Formula	System	Functional	Cr 3d character of the vertically ionized orbital [%]	O 2p character of the vertically ionized orbital [%]	C 2p character of the vertically ionized orbital [%]	r_rms of the orbital vacated on vertical ionisation [Å]
gaseous Cr(C2H4)(CO)5	name: pentacarbonyl(ethylene)chromium	ωB97M-V//ωB97X-D3(BJ)	71	15	10	1.6
gaseous Cr(CO)4(N2)	name: tetracarbonyl(dinitrogen)chromium	ωB97M-V//ωB97X-D3(BJ)	73	13	8	1.6